compound  space group  case  theory  remark  conduction-band effective mass [m_0]
SrCaHfTiO6  F-43m  on the lattice of SrCaHfZrO6  revTPSS  -  0.69
WMoO$_6$  Pmn2$_1$, orthorhombic  -  r2SCAN+rVV10  -  0.82
GaAlSe$_3$  Cm, monoclinic  -  PBE+D3  -  0.18
SnGeSi$_8$C$_{10}$  Pm, monoclinic  shear strain of +3.6% between the [001] and [010] directions  GFN1-xTB (tight binding)  -  0.51
Ba$_4$MgZr$_5$O$_{15}$  Cmmm, orthorhombic  -  GGA-PBE  -  0.83
Ga$_2$AlAs$_3$  P3m1, trigonal  +1.2% (0001) biaxial strain  PBEsol+D3(BJ)  -  0.05
orthorhombic HgO  -  shear strain of +0.75% between the [001] and [100] directions  r2SCAN+D3(BJ)  doubtful  1.06
GeSi$_5$C$_6$  P3m1, trigonal  P = 2 GPa  GFN1-xTB (tight binding)  -  0.64
Tl$_2$SiF$_6$  Fm$\bar{3}$m, cubic  -  rev-vdW-DF2  -  0.54
Ba$_2$BiTaO$_6$  R$\bar{3}$, rhombohedral  -  r²SCAN  -  0.51
Ba$_3$Al$_2$HfO$_8$  Cm, monoclinic  -  GGA-PBE  -  0.53
HfSiN$_2$O  P2$_1$, monoclinic  at the lattice parameters of GeSiN$_2$O  PBE+U  doubtful  2.22